{"compound": "amorphous form of In₂O₃", "system": "O atom (bonded to 4 In at 2.13 to 2.19 Å), quenched structure 5, no defects", "method": "DFT-r2SCAN", "remark": "such values missed their lab check; a learned potential made the glass", "oxygen-17 quadrupolar coupling C_Q [MHz]": -0.82, "asymmetry parameter of the nuclear quadrupole interaction": 0.80}
{"compound": "hafnon (HfSiO₄)", "system": "N-on-O substitution (N_O), N↑ − N↓ equivalent to 1 μB at q = +2 and 0 μB at q = +1, higher-lying local minimum at q = +2", "method": "DFT-HSE06", "remark": "one charge is never the lowest (negative U); the same atoms are lower as another defect; the spin is unsure; such values missed their lab check", "emission bandwidth at 0 K for electron capture by a center of charge +2 [eV]": 0.63}
{"compound": "amorphous SiO₂ (densified)", "system": "reaction Si-O + HCl → Si-Cl + H-O of one molecule with one Si-O bond, transition state for one 1.65 Å Si–O bond chosen for a low TS energy, attacked Si bonded to 4 O, leaving O bonded to 2 Si with a bond angle of 116°", "method": "r2SCAN+rVV10", "remark": "the glass is a bond-switching model", "distance between the attacked Si and the leaving O [Å]": 2.20, "d(Si–Cl) between the attacked atom and the Cl from the molecule [Å]": 2.13, "distance between the attacking molecule's chlorine and the transferring hydrogen [Å]": 2.44, "distance d(O–H) between the leaving and transferred atoms [Å]": 0.97}
{"compound": "uncoated RuAl(110) substrate", "system": "ordered monolayer of the amine C18H39N (R-NH2 → RNH2*, R = octadecyl)", "method": "rev-vdW-DF2", "remark": "this kind of calculation missed its lab check; r2SCAN+rVV10's magnetism here may be an artefact", "energetically most favorable coverage on a per-molecule basis (out of 3.19, 3.99 and 5.32) [molecules/nm²]": 3.19}
{"compound": "surface decomposition of SiCl₂F₂* to SiClF₂* + Cl* on the Si termination of Mo₅Si₃(110)", "method": "optB88-vdW//rev-vdW-DF2", "remark": "the same calculation in rev-vdW-DF2 missed its lab check", "activation energy (Ea) relative to the adsorbed reactant state [eV]": 0.54, "apparent activation energy relative to the gas-phase reactant [eV]": 0.10}
{"compound": "amorphous Ga-Zn mixed oxide with a molar Ga-to-Zn ratio of 1:5", "system": "Ga atom (bonded to 4 O; 2.66 Å from the defect) at an O vacancy holding two H (charge 0; as two H on metals; the missing O was bonded to 1 Ga and 3 Zn; nearest metals Zn at 1.6 Å, Ga at 2.0 Å, Zn at 2.2 Å, Zn at 2.3 Å and Ga at 3.3 Å)", "method": "DFT-r2SCAN", "remark": "not checked against measurements; a learned potential made the glass; with the core hole its sign may differ", "initial-state gallium 1s core-electron binding energy minus its mean value in the film without defects [eV]": -0.19, "initial-state ΔBE(Ga 1s) vs. the same atom without the defect [eV]": -0.12}
{"compound": "C-type La₂O₃", "system": "B-on-O substitution (B_O)", "method": "r2SCAN with HSE06 band edges", "remark": "r2SCAN misplaces the host's 4f levels; the host's gap may be too narrow", "transition level ε(2+/0) measured from the VBM [eV]": 3.94, "transition level ε(2+/0) measured down from the CBM [eV]": 0.98, "acceptor ionization energy (0/-) [eV]": 4.16, "transition level ε(0/-) measured down from the CBM [eV]": 0.76}
{"compound": "gaseous CF3I", "system": "name: trifluoroiodomethane", "method": "binary-encounter-Bethe (BEB) theory on G0W0 levels//ωB97X-D3(BJ)", "remark": "not checked against measurements", "total electron impact ionisation cross-section at 100 eV [Å²]": 9.45, "total electron impact ionisation cross-section at 200 eV [Å²]": 7.97, "total electron impact ionisation cross-section at 500 eV [Å²]": 4.97, "total electron impact ionisation cross-section at 1000 eV [Å²]": 3.09}
{"compound": "clean Co(0001)", "system": "surface Co atom (bonded to 9 Co, and to C and Co of the adsorbate; level with the adsorbate-free surface's top heavy atom; one of 3 alike) beside the adsorbed product of the step CCTBA → CO* + C11H10Co2O5* (CCTBA dissociates at its Co-C bond), adsorbate coverage of 1.19 per nm²", "method": "r2SCAN ΔSCF on r2SCAN+rVV10 geometries", "remark": "its lab check passed, but had no case like this; the product may have lower forms; about the mean of a spin-split line", "Co 2p3/2 BE shift from the substrate signal [eV]": 0.00, "Co 2p3/2 CLS in the initial-state approximation, relative to the substrate peak [eV]": -0.04, "final-state component of the Co 2p3/2 CLS (referenced to the substrate line) [eV]": 0.04}
{"compound": "Al₇BN₈", "space_group": "Cm", "system": "Ir-on-Al substitution (Ir_Al), ordered alloy, Wyckoff position 4b, coordinated by 4 N at an average distance of 1.90 Å", "method": "r2SCAN with HSE06 band edges", "remark": "such peaks were too low in GaN", "Eem (radiative e⁻ capture, initial charge +1) [eV]": 2.17}
{"compound": "atomic H adsorbed on Ir(211) precovered with 1.6 (MeCp) per nm²", "system": "1.82 nm² cell", "method": "optB88-vdW//rev-vdW-DF2", "remark": "the same calculation in rev-vdW-DF2 missed its lab check on clean surfaces", "ΔEf (vs. H₂(g)) [eV]": -0.71}
{"compound": "Ge dangling bond back-bonded to three Ge atoms near the SiO₂/Ge(001) interface", "system": "1.1 Å into the Ge from interface 2, total charge 0, reaction: Ge• + HF → Ge-F + H", "method": "LC-ωPBE", "remark": "one path at one site in one model; a route with other bond changes is lower; not checked against measurements", "energy of the transition state with respect to the neutral dangling bond plus free HF [eV]": 2.10}
{"compound": "rock salt ZnO with Hf on 2.08% of the cation sites and compensating vacancies on 2.08% of the cation sites", "system": "stress-free, one quasi-random Zn46HfO48 cell", "method": "DFT-PBEsol", "remark": "the same calculation in r2SCAN+rVV10 missed its lab check", "relative energy (wurtzite phase = 0) [meV per formula unit]": 182.1}
{"compound": "the gas-phase dissociative ionization e⁻ + ZrF2(NMe2) → ZrF2 + NMe2⁺ (rearranged) + 2 e⁻", "method": "ωB97M-V//ωB97X-D3(BJ)", "remark": "not checked against measurements; a ground state's spin is unsure", "thermochemical threshold at 0 K [eV]": 9.87}
{"compound": "zb-Zn₀.₆₇Mg₀.₃₃O:In with In on 8.33% of cation sites and compensating cation vacancies on 4.17%", "system": "zero external stress, random alloy modelled by one Zn₂₆Mg₁₆In₄O₄₈ SQS", "method": "HSE06 on r2SCAN+rVV10 geometries", "remark": "this method missed its lab check", "theoretical band gap (counting any defect levels) [eV]": 2.49}
{"compound": "amorphous In-Ga mixed oxide with a molar In-to-Ga ratio of 1:5", "system": "Ga atom (bonded to 4 O; 3.50 Å from the defect) at interstitial H (charge -1; as H on metal; nearest metals Ga at 1.5 Å, Ga at 2.7 Å, Ga at 2.9 Å, In at 3.2 Å and Ga at 3.3 Å)", "method": "LAK on r2SCAN geometries", "remark": "such values missed their lab check; a learned potential made the glass; usually not the lowest form at this charge; includes a lasting rearrangement of the glass", "C_Q (e²qQ/h) of ⁷¹Ga [MHz]": 22.1}